Crystal & System & Functional & Remark & Ru-C distance in the transition state (breaking bond) [Å] & Magnitude of the transition state's imaginary frequency (rigid slab) [cm-1] & Net Bader charge on the adsorbate in the transition state [e] & Zero-point correction to the forward barrier [eV] \\
\hline
the reaction Ru(MeCp)2* → Ru(MeCp)* + (MeCp)* on Ru(0001) precovered with 7.5 O per nm² & 1.59 nm² cell & rev-vdW-DF2 & DFT didn't follow the whole path & 2.15 & 102 & 0.64 & -0.03 \\